DFT results

At the RPBE//r²SCAN+rVV10 level, the reaction Sn (adatom) + Al (top layer) → Sn (top layer) + Al (adatom) (an adatom's exchange into the top layer) on clean AlAs(110) surface (A = 1.36 nm² per surface cell) (remark: not checked against measurements; a structure isn't fully relaxed) shows an activation barrier of 1.39 eV and a backward reaction barrier of 0.76 eV.